DFT results

NaPdSi₂ in Cmcm, #63 was studied in DFT-PBE, where its density equals 4.170 g/cm³, its mean distance to the nearest neighbour equals 2.573 Å, its lattice constant a equals 4.260 Å, its lattice constant b equals 18.18 Å, its lattice constant c equals 3.816 Å and its mean distance from the Na site to its 10 nearest neighbours equals 3.141 Å.
Within DFT (r2SCAN), GeC₃O₈ in C2, #5 is found to have an energy of formation of -1.13 eV/atom.
Within DFT-PBE, Hf₂ZrC₃ in P2₁/m, #11 is found to have a volume of 12.8 Å³/atom.
BaPbTi2O6 in I4mm (+2% biaxial strain in the (110) plane, other dimensions held) was studied in DFT-PBE, where its energy relative to the unstrained cell equals 4.786 meV/atom and its mean in-plane stress, positive in tension equals 2.950 GPa.
Sc₂LaAlO₆ in R3, #146 was studied in SevenNet-0 (machine-learned potential), where its energy of formation equals -3.38 eV/atom.
Within PBE+rVV10L, Ba2TaZrO6 in P4/mmm (at 5 GPa) is found to have a volume of 14.0 Å³/atom.
Within PBE0, Rb₃K₃Ag₂O₂ in Pmmm, #47 (remark: doubtful: it includes the strain energy of another functional's geometry) is found to have an energy relative to the P-4m2 order of -2.058 meV/atom.
Within DFT-PBEsol, Ba₂CaWS₆ in I4/m, #87 (remark: doubtful: the gap is so narrow that the bands may be inverted) is found to have a hole mass (harmonic mean over directions) of 0.357 m_e.
Within LDA+SOC, Mo2S3Te in P3m1 (-4.5% biaxial strain in the (0001) plane) is found to have a computed smallest direct gap of 0.869 eV.
Cd₃AlGaSnO₈ in Cm, #8 (-1% biaxial strain in the (010) plane) was studied in HSE06@PBE, where its computed band gap equals 2.13 eV.
TiSi in Cmmm, #65 was studied in DFT-PBEsol, where its lattice constant a equals 3.621 Å, its lattice constant b equals 4.108 Å, its lattice constant c equals 3.791 Å, its density equals 4.473 g/cm³ and its mean distance to the nearest neighbour equals 2.622 Å. Experiment gives TiSi (Pnma) a density of 4.21 g/cm³ (X-ray).
Within DFT (r2SCAN), AlB₂P₃ in Cmcm, #63 is found to have a computed band gap of 0.67 eV.